Computed values

Q: What does PET-OMat-S (machine-learned potential) give for Sc2BN3 (space group P-3m1)?
A: The formation energy is -0.79 eV/atom.